HCOOH* → HCOO* + H* on Ir(111) precovered with 11.6 F/nm², 1.03 nm² surface supercell
functional: harmonic transition-state theory on rev-vdW-DF2
remark: this method missed its lab check on clean surfaces' barriers; the barrier may be too high, as the path starts above the reactants' lowest state
base-10 logarithm of the forward reaction rate constant in s⁻¹ at 200 °C: 3.9
base-10 logarithm of the forward reaction rate constant in s⁻¹ at 300 °C: 5.4
base-10 logarithm of the forward reaction rate constant in s⁻¹ at 400 °C: 6.5
log10 of the backward rate constant in site⁻¹ s⁻¹ at 300 °C and unit coverages: 4.5

a-InGaZnO4, Zn atom (neighbours O at 1.91, 1.93, 1.97 and 2.09 Å; nearest metal Ga at 3.06 Å; 4.44 Å from the defect) at an O vacancy holding one H (charge 0; as H on metal; the missing O was bonded to 2 Ga and 1 Zn; nearest metals Ga at 1.9 Å, Zn at 2.5 Å, Ga at 2.9 Å, Ga at 3.0 Å and In at 3.6 Å)
functional: LAK on r2SCAN geometries
remark: not checked against measurements; a learned potential made the glass; the isotropic part lacks core polarization; this form is never the stable one in HSE06
isotropic value of the ⁶⁷Zn hyperfine A tensor: 10.7 MHz
smallest-magnitude ⁶⁷Zn A-tensor principal component: 10.0 MHz
⁶⁷Zn hyperfine coupling Ayy (intermediate-magnitude principal value): 10.1 MHz
largest-magnitude principal value of the ⁶⁷Zn hyperfine tensor: 11.9 MHz

the reaction SiI3CH2CHCH2* → CH2CHCH2* + SiI3* on Si-terminated CoSi2(111)
functional: optB88-vdW//rev-vdW-DF2
remark: not checked against measurements
surface reaction energy ΔE, each adsorbate in its own cell: -0.80 eV

Ru(cod)(CO)3/purge/O2/purge/NH3/purge cycle for thermal ALD of Ru on Ru(0001), doses: 10 Pa for 2 s then 100 Pa for 10 s then 100 Pa for 10 s, with 5 s purges, cod: 1,5-cyclooctadiene
functional: a mean-field microkinetic model on r2SCAN+rVV10//rev-vdW-DF2 (worse than guessing on published processes)
remark: this model missed its lab check; the model has no sink for the precursor's carbon, so any that stays limits growth; near this end, the cycles swing, perhaps falsely, and their mean is taken
bottom of the ALD process temperature window, scan of 50–400 °C: 325 °C